Computed values

We ran HSE06 hybrid DFT on a 2D form of HfSSe and found that its theoretical E_gap is 1.42 eV.